{"compound": "Na5H4F", "space_group": "C2/m", "method": "r²SCAN", "E_f [eV atom⁻¹]": -0.8}
{"compound": "NaPbIrH6", "space_group": "F-43m", "system": "Sb incorporated on the Pb sublattice (SbPb), 1 out of 4", "method": "DFT-LDA", "net spin magnetization integrated over the cell [Bohr magnetons]": 0.926, "maximum local spin moment [Bohr magnetons]": 0.371}
{"compound": "MgRhCo2C", "space_group": "P4/mmm", "system": "neutral Mg-on-Rh antisite defect (MgRh), 30-atom simulation cell", "method": "r²SCAN", "density of states N(E) averaged over approximately EF ± 0.4 eV [states/eV per atom]": 0.536, "spin polarisation of the electronic states near the Fermi level [%]": -17.99, "net spin magnetization integrated over the cell [Bohr magnetons]": 13.07, "maximum local spin moment [Bohr magnetons]": 1.347}
{"compound": "Al7P3As4", "space_group": "R3m", "system": "neutral As vacancy (site 4 of 4), 42-atom cell", "method": "HSE", "theoretical highest occupied to lowest unoccupied eigenvalue gap [eV]": 0.000}
{"compound": "NaSrVF6", "space_group": "P312", "system": "neutral F vacancy, 27-atom cell", "method": "PBE0", "theoretical highest occupied to lowest unoccupied eigenvalue gap [eV]": 1.082, "net spin magnetization integrated over the cell [Bohr magnetons]": 7, "maximum local spin moment [Bohr magnetons]": 2.300}
{"compound": "SrMn2F6", "space_group": "P-31m", "method": "r2SCAN+rVV10", "maximum local spin moment [Bohr magnetons]": 4.439}
{"compound": "FeCo2NiSe6", "space_group": "R3", "system": "neutral Ni-on-Co antisite defect (NiCo) (site 1 of 2), 30-atom simulation cell", "method": "vdW-DF-C09", "density of states N(E) averaged over approximately EF ± 0.4 eV [states/eV per atom]": 0.760}
{"compound": "Cd7ZnS6Se2", "space_group": "P3m1", "system": "neutral vacant S site (VS) (site 6 of 6), supercell size: 48 atoms, reference: pure elements", "method": "r²SCAN", "formation enthalpy [eV]": 3.1}
{"compound": "MnIr2Al4", "system": "slab cut parallel to the (0001) plane, film thickness ~13 Å, plane indexed on the ordered lattice, In replacing the outermost Al atoms", "method": "HSE03", "remark": "doubtful", "work function Φ [eV]": 3.8}
{"compound": "CrTi2Ge2", "space_group": "P4/mbm", "system": "Ta incorporated on the Ti sublattice (TaTi), 1 out of 12", "method": "HSE", "ΔE_sub [eV]": 0.6}
{"compound": "La4AlIn3Se8", "space_group": "Cm", "method": "PET-OMat-S (machine-learned potential)", "volume [Å³ per atom]": 27}
{"compound": "PtPd5Ag4(110) surface", "space_group": "P4/mmm", "system": "3.9-Å-thick slab", "method": "HSE", "remark": "doubtful: it includes the strain energy of another functional's geometry", "surface formation energy [J/m2]": 1.3}